Calculated properties

With DFT-PBEsol, we obtain for Na substituting for Mo in scheelite-type CaMoO4 [I41/a] (1 in 4) a net spin moment of the cell of 5 μB and a largest spin moment on one atom of 0.979 μB. With DFT-HSE06, we obtain for a substitutional Ru impurity at the Ir site in IrBaNaH₆ [F4̄3m] (1 out of 4) a net spin moment of the cell of 1 μB and a largest spin moment on one atom of 0.940 μB.